First-principles data

1. marcasite-type RuSb2, neutral vacant Ru site, 24-atom simulation cell, Sb-rich chemical potentials: PET-OMat-S (machine-learned potential) energy of formation 1.17 eV
2. SnPtS4 (Imma): SevenNet-0 (machine-learned potential) bulk modulus B0 28 GPa